Simulation summary

cubic CdTe, (110) surface, t$_{film}$ = 6.9 Å; Stillinger-Weber (force field) (remark: doubtful: this method may have relaxed the cell to another structure than the given one); surface energy γ 0.59 J/m²
Ru$_{2}$PAs (Pmn2$_{1}$, #31), (100) surface, t$_{film}$ = 4.8 Å; PBE (remark: doubtful: it includes the strain energy of another functional's geometry); surface energy γ 1.52 J/m²
gamma-TiCu (P4/nmm), (001) surface, 11.7 Å film; rev-vdW-DF2 (remark: doubtful: it includes the strain energy of another functional's geometry); surface energy γ 2.80 J/m²
NaGdO2 (I41/amd), (001) surface, 10.6 Å film; SevenNet-l3i5 (machine-learned potential); surface energy γ 0.61 J/m²
cubic LuH$_{2}$, (111) surface, t$_{film}$ = 14.5 Å; revPBE+D3(BJ) (remark: doubtful: it includes the strain energy of another functional's geometry); surface energy γ 1.32 J/m²
TaNbC$_{2}$ (P$\bar{6}$m2, #187), (11$\bar{2}$0) surface, t$_{film}$ = 7.4 Å; PET-OMAD-S (machine-learned potential); surface energy γ 2.30 J/m²
PtSn$_{4}$ (Ccce, #68), (001) surface, t$_{film}$ = 13.1 Å; LDA (remark: doubtful: it includes the strain energy of another functional's geometry); surface energy γ 0.87 J/m²
pyrite-type PtP2 (Pa-3), (001) surface, 11.4 Å film; MACE-MPA-0 (machine-learned potential); surface energy γ 1.25 J/m²
zinc-blende GaBi, (110) surface, t$_{film}$ = 11.2 Å; RPBE (remark: doubtful: it includes the strain energy of another functional's geometry); surface energy γ 0.22 J/m²
rhombohedral In$_{2}$O$_{3}$, (0001) surface, t$_{film}$ = 4.9 Å; SevenNet-0+D3(BJ) (machine-learned potential); surface energy γ 1.31 J/m²
Si$_{2}$GeN$_{4}$ (P2$_{1}$/m, #11), (010) surface, t$_{film}$ = 4.4 Å; PBE+D3(BJ) (remark: doubtful: it includes the strain energy of another functional's geometry); surface energy γ 2.83 J/m²
In2Al3P5 (Imm2), (100) surface, 4.0 Å film; PBEsol; surface energy γ 0.71 J/m²
Na6ZnGe2 (C2/m), (010) surface, 5.2 Å film; PBEsol+D3(BJ) (remark: doubtful: it includes the strain energy of another functional's geometry); surface energy γ 0.52 J/m²
LiAgSe (P2$_{1}$, #4), (100) surface, t$_{film}$ = 8.2 Å; vdW-DF-cx (remark: doubtful: it includes the strain energy of another functional's geometry); surface energy γ 0.66 J/m²
NiPt (R-3m), (11-20) surface, 5.4 Å film; LDA (remark: doubtful: it includes the strain energy of another functional's geometry); surface energy γ 2.93 J/m²
KBiS$_{2}$ (R$\bar{3}$m, #166), (11$\bar{2}$0) surface, t$_{film}$ = 6.2 Å; PET-OMAD-S (machine-learned potential); surface energy γ 0.59 J/m²
TaNb3O8 (Cmmm), (010) surface, 7.0 Å film; MACE-MPA-0 (machine-learned potential); surface energy γ 0.82 J/m²
TiMoN$_{2}$ (P$\bar{6}$m2, #187), (11$\bar{2}$0) surface, t$_{film}$ = 7.1 Å; SevenNet-l3i5 (machine-learned potential); surface energy γ 2.01 J/m²
AgAl (R$\bar{3}$m, #166), (11$\bar{2}$0) surface, t$_{film}$ = 10.4 Å; LDA (remark: doubtful: it includes the strain energy of another functional's geometry); surface energy γ 1.14 J/m²
ScGaN$_{2}$ (P3m1, #156), (11$\bar{2}$0) surface, t$_{film}$ = 10.1 Å; LAK (remark: doubtful: it includes the strain energy of another functional's geometry); surface energy γ 1.46 J/m²
galena (PbS) (Fm-3m), (001) surface, 6.0 Å film; PBE; surface energy γ 0.11 J/m²
TaNbP$_{2}$ (Cm, #8), (010) surface, t$_{film}$ = 6.7 Å; SevenNet-l3i5 (machine-learned potential); surface energy γ 2.28 J/m²
FeB-type HfSi (Pnma, #62), (001) surface, t$_{film}$ = 12.9 Å; LDA; surface energy γ 2.72 J/m²
Ag (R$\bar{3}$m, #166), (10$\bar{1}$1) surface, t$_{film}$ = 12.3 Å; PET-OMAD-S (machine-learned potential); surface energy γ 1.02 J/m² [experimental value: Ag (Fm-3m): mean surface energy 1.14 J/m² (crystal-vapour)]